PBEsol ΔSCF on r2SCAN geometries predicts that the As_Si-H_i associate in quartz (SiO2) (P3221) (charge 0, atom: O with 1 H at 0.97 Å and 1 Si at 1.60 Å, 1.0 Å from the defect) (remark: such values missed their lab check) has an O 1s binding energy shift with respect to the pristine bulk of -0.66 eV.
HSE06 ΔSCF on r2SCAN geometries gives an O atom (of a hydroxyl; neighbours Ga at 1.87 Å (which has 4 O), Zn at 2.09 Å (5 O), Ga at 2.29 Å (5 O); H at 0.980 Å; 0.98 Å from the defect) at interstitial H (charge -1; as a hydroxyl; nearest metals Ga at 2.3 Å, Ga at 2.3 Å, Zn at 2.4 Å, Zn at 2.5 Å and In at 3.2 Å) in InGaZnO4 (amorphous, quench rate = 270 K/ps) (remark: a learned potential made the glass; metals trap two of the electrons, and in HSE06 such forms are almost never as stable as charge +1; includes a lasting rearrangement of the glass; without the cell's charged background, about 0.2 eV higher per unit of positive charge) an O 1s core-level binding energy shift relative to the O average in the defect-free film of 1.65 eV.